First-principles data

La2Ni3Pd3Au [#8]
functional: DFT-HSE06
remark: doubtful: the cell and its end members may not have kept one structure
alloy formation enthalpy from the Fmmm parent compounds La2Ni3Pd4 and La2Ni3Au4: -12.67 meV/atom

La2Ni3Pd2Au2 [Fmm2]
functional: WC
remark: doubtful: it includes the strain energy of another functional's geometry
alloy formation enthalpy from the Fmmm parent compounds La2Ni3Pd4 and La2Ni3Au4: -18.54 meV/atom